Simulation summary

When Mg2SiO4 (forsterite, Pnma) is measured, the formation enthalpy is -2174.4 kJ/mol (298 K, assessed for consistency with phase equilibria). Within r2SCAN, dimagnesium silicate (space group Pbam) is found to have a formation enthalpy of -2.91 eV/atom.